First-principles data

B3LYP-D4/C-PCM with no outer waters predicts that aqueous [Ti(C2H3O3)(OH)(H2O)4]²⁺ (octahedral, singlet, ligand bound by 1 alcohol O, protonated at carboxyl O; ligand, in any protonation state: glycolate) has a bond length from Ti to the ligand's alcohol O of 1.765 angstrom, a Ti–OH bond length of 1.785 angstrom, a distance from Ti to the nearest coordinated water oxygen of 2.044 angstrom and a d_max(Ti–OH2) of 2.140 angstrom.